At the r2SCAN level, B bound to the Si vacancy in orthorhombic NiSi in Pnma, #62 (B coordinated by 6 Ni and 2 Si, vacancy formation energy included, B referenced to α-rhombohedral boron and removed Si to elemental Si) (remark: not checked against measurements) shows a solution energy (without zero-point energy) of 1.38 eV.

According to ωB97X-D3(BJ), gaseous SiMe2(NEt2) (name: (diethylamido)dimethylsilicon) has a Hirshfeld charge on the Si atom of 0.25 e, a Hirshfeld charge on each methyl ligand of -0.09 e, a Hirshfeld charge on the diethylamido ligand of -0.07 e, a Hirshfeld spin population on the Si atom of 0.67, a Hirshfeld spin population on each methyl ligand of 0.09 and a Hirshfeld spin population on the diethylamido ligand of 0.15.

At the r2SCAN level, interstitial Al in amorphous LaAlO3 (mean over the most stable site of each cell) (remark: not checked against measurements; a learned potential made the glass; a charge between them is left out, as it didn't stay on the guest) shows a transition level above valence band (+3/+1) of 3.51 eV.

At the r2SCAN+rVV10 level, a C atom (bonded to O and W; one of 5 alike) of intact adsorbed W(CO)6 on clean MgO(100) slab (θ = 0.71 nm⁻²) shows a bond length C-O of 1.16 Å, a bond length C-W of 2.00 Å and a height above the adsorbate-free surface's top heavy atom of 2.7 Å.

At the LAK on r2SCAN geometries level, an In atom (with a share of the trapped electrons; neighbours O at 2.21, 2.25, 2.28, 2.28 and 2.35 Å; nearest metal Ga at 2.81 Å; 1.78 Å from the defect) at an O vacancy (charge 0; the missing O was bonded to 2 In and 1 Ga; nearest metals Ga at 1.6 Å, In at 1.8 Å, In at 2.4 Å, Ga at 3.3 Å and Zn at 3.4 Å) in a-InGaZnO4 model prepared by cooling at 3 K/ps (remark: such values missed their lab check, which had only other elements; a learned potential made the glass; the sign means little, as η is near 1) shows a quadrupole coupling C_Q of ¹¹⁵In of -152 MHz and a field-gradient asymmetry η of 0.95.

According to r2SCAN, orthorhombic Y2CuGe6 in Amm2, #38 (r²SCAN geometry, b < a < c setting) has a ballistic conductance per area (across the (111) plane) of 0.315 ×10¹⁵ S/m².

According to r2SCAN on HSE06 geometries, a Zn-site vacancy in ZnO (charge +1, spin 3/2, about C3v symmetry, nucleus: O with 3 Zn at 1.91 Å, 3.41 Å from the atom with the most spin) has a quadrupole coupling eQVzz/h of ¹⁷O of -0.20 MHz and a net spin on the atom (in its Voronoi cell) of 0.206 electrons.

According to r2SCAN + T-matrix and Boltzmann transport, an interstitial H atom in cubic BN in F-43m, #216 (1 × 10²⁰ cm⁻³ neutral defects, each with 1 unpaired spin) (remark: this method missed its lab check; leaves out scattering by the defect's spin or reorientation) has a mean phonon-defect scattering rate (3 THz) of 0.043 ns⁻¹, a mean phonon-defect scattering rate (4 THz) of 0.15 ns⁻¹, a mean phonon-defect scattering rate (6 THz) of 0.94 ns⁻¹, a mean phonon-defect scattering rate (8 THz) of 4.1 ns⁻¹, a mean phonon-defect scattering rate (12 THz) of 81 ns⁻¹ and a mean phonon-defect scattering rate (16 THz) of 86 ns⁻¹.

According to TASK, interstitial O atom in the vicinity of the a-HfO2/a-InGaZn4O7 interface (depth of 1.2 Å in amorphous HfO2 from interface 1, 2 O neighbor(s) in charge state +2, 2 Hf and 1 Zn neighbor(s) in charge state -2) (remark: one site in one model; a metastable level in HSE06; the glass itself may hold the carrier; its depth differs with its charge; the same calculation in HSE06 missed its lab check) has a transition level above valence band of amorphous InGaZn4O7 (+2/+1) of 0.50 eV.

At the r2SCAN level, cubic InP in F-43m, #216 (fully relaxed (111)[11-2] shear deformation) shows a strain normal to the plane (at 1.4% shear strain) of 0.0 %, a strain normal to the plane (at 3.5% shear strain) of 0.0 %, a strain normal to the plane (at 7% shear strain) of 0.0 %, a strain normal to the plane (at 10.5% shear strain) of 0.0 %, a strain normal to the plane (at 14% shear strain) of -0.1 % and a strain normal to the plane (at 17.5% shear strain) of -0.2 %.

According to PBEsol, a B1-SrO/B1-BaO (110) superlattice (2 and 1 cation planes in turn, stress-free, space group Immm, pseudocubic axes a ≤ b, single domain at 0 K and fixed strain) (remark: not checked against measurements) has a lowest principal static permittivity of 29.7, a middle principal static permittivity of 35.6 and a highest principal static permittivity of 44.6.

At the HSE06 on r2SCAN geometries level, an O atom (bonded to 1 In, 1 Ga and 2 Zn; 2.55 Å from the defect) at an O vacancy (charge 0; the missing O was bonded to 1 In, 1 Ga and 2 Zn; nearest metals Zn at 1.6 Å, Zn at 1.7 Å, In at 2.1 Å, Ga at 2.9 Å and Ga at 3.7 Å) in amorphous In-Ga-Zn oxide (In:Ga:Zn = 1:1:2) (remark: such values missed their lab check; a learned potential made the glass; includes a lasting rearrangement of the glass; the sign means little, as η is near 1) shows a quadrupole coupling C_Q of ¹⁷O of 2.35 MHz.

According to r2SCAN ΔSCF on r2SCAN+rVV10 geometries, a C atom (in CO2; bonded to 2 O, and to N of the surface) of reacted CO2 (turned into CH2NO2 (with NH2 from the slab, on Si)) on amorphous Si3N4 surface with 4.3 NH2 and 4.3 NH groups per nm² (θ = 0.86 nm⁻²) (remark: its lab check passed, but had no case like this; one small patch, and a learned potential made the glass; the surface is metastable, as it has a lower form; other products may be lower; less sure, as electrons probably drifted into a level that the hole pulls down) has a core-level C 1s binding energy (from the vacuum level of the adsorbate-free surface, calibrated to one measured line) of 294.18 eV.

According to PBEsol + transition-state theory with r2SCAN vibrations, the Si adatom on Si-terminated C49 TiSi2(021) (ideal cut) (remark: the same calculation in r2SCAN missed its lab check on pure metals' adatoms; a lower path may exist; another, rearranged cut of this plane is lower; this ideal face wouldn't be stable in equilibrium) has a log10 of the defect's own diffusion coefficient in cm²/s at 300 °C (across [100]) of -10.2.

At the LDA level, vacancy-compensated Yb-doped Pca2₁ ZrO2, Yb on 12.5% of cation sites and vacancies on 3.12% of O sites (fully relaxed, one Zr28Yb4O62 special quasirandom structure (SQS), single-domain, x_1 along the long axis and x_3 along P, with P referenced to fluorite) (remark: not checked against measurements; the polar phase is strongly distorted; the atoms moved further after the cell was relaxed, which leaves some stress) shows an elastic constant C44 of 50 GPa, an elastic constant C55 of 57 GPa and an elastic constant C66 of 92 GPa.

At the transition-state theory on HSE06-D3(BJ)//r2SCAN+rVV10 level, the reaction Ge-H* + SiH2Cl2 → Ge-Cl* + SiH3Cl on Si0.5Ge0.5(100)-(2×1), with one H on each dimer atom (1.22 nm² cell, gas at 10 Pa) (remark: r2SCAN+rVV10 missed its lab check on sticking probabilities; one random arrangement of the alloy) shows a Arrhenius activation energy of the reaction from the adsorbed state (250 °C) of 1.35 eV, a log10 of the rate constant of the reaction from the adsorbed state in s⁻¹ (250 °C) of -0.7, a log10 of the reverse rate constant in s⁻¹ (250 °C) of 1.0 and a log10 of the reaction probability per collision (250 °C) of -13.1.